| Compound | Space group | Method | Result |
|---|---|---|---|
| SrInClBr$_2$ | P2$_1$/m | r2SCAN meta-GGA | mean distance from In to its 4 nearest neighbours 3.169 Å |
| InGa$_2$P$_2$As | P1 | HSE06 hybrid DFT | mean distance from In to its 4 nearest neighbours 2.562 Å |
| AlIn$_3$PAsSb$_2$ | Cm | r2SCAN meta-GGA | mean distance from In to its 4 nearest neighbours 2.721 Å; mean distance from Al to its 4 nearest neighbours 2.564 Å |
| Sr$_2$TlInCl$_2$Br$_4$ | Pm | r2SCAN meta-GGA | mean distance from In to its 4 nearest neighbours 3.142 Å; mean distance from Tl to its 4 nearest neighbours 3.252 Å |